Computed values

ordered Sn0.5Ge0.5O2 in I-4, tetragonal by DFT-PBEsol => incompressibility 19 GPa
Ti2RuNiBi2 intermetallic in I-42d, tetragonal by hybrid DFT (HSE06) => incompressibility 137 GPa
Sr3Fe2O4Cl2 in I4/mmm, tetragonal by DFT (r2SCAN) => incompressibility 74 GPa
strontium gold nitride Sr8AuN4 in R-3m, rhombohedral by MACE-MPA-0 (machine-learned potential) => incompressibility 33 GPa
LuPd3 intermetallic in Pm-3m, cubic by PET-OMAD-S (machine-learned potential) => incompressibility 153 GPa
SrMg2P2O8 in P-3, trigonal by DFT (r2SCAN) => incompressibility 83 GPa
Nb3Ag intermetallic in P4/nmm, tetragonal by DFT-PBEsol => incompressibility 170 GPa
SrZnSi2O6 in R-3, rhombohedral by DFT-PBEsol => incompressibility 131 GPa
TaRuPd4 intermetallic in F-43m, cubic, with the lattice vectors of TaRuNi4 by SevenNet-0 (machine-learned potential) => incompressibility 617 GPa
Fe7Pt3PdNi3 intermetallic in P4mm, tetragonal, with the lattice vectors of Fe7Co3PdNi3 by DFT-PBEsol => incompressibility 339 GPa
RbKHgTe in F-43m by DFT-PBEsol => incompressibility 17 GPa
ordered Zn0.25Cd0.75Te in Pm-3m, cubic by hybrid DFT (HSE06) => incompressibility 54 GPa